Calculated properties

H at an interstitial site in amorphous InGaZnO4 formed by cooling at 3 K/ps, S6 (168-atom structural model) / HISS (remark: a learned potential made the glass; the activation energy is too high, to judge by measurements) / long-range migration barrier from the lowest-energy site, charge state +1: 1.83 eV